{"formula": "single F-for-O substitution in an amorphous oxide with cation composition In:Ga:Zn = 2:1:2", "case": "O site originally coordinated by Ga (1.90 Å) and two In (2.04, 2.11 Å), E_F at the CBM, referenced to ½F2 and ½O2", "xc": "HISS", "remark": "a learned potential made the glass; not checked against measurements; one site in one model", "formation energy (charge +1) [eV]": -1.35}
{"formula": "V_O near the orthorhombic Hf0.5Zr0.5O2(100)/amorphous Al2O3 interface", "case": "1.0 Å into the amorphous Al2O3 from interface 2, at a site bonded to 2 Al + 1 Zr, Fermi level at the VBM of orthorhombic Hf0.5Zr0.5O2, against O2 molecules", "xc": "DFT (r2SCAN)", "remark": "one site in one model; not checked against measurements", "formation energy (charge +1) [eV]": 3.62, "formation energy (charge 0) [eV]": 6.64}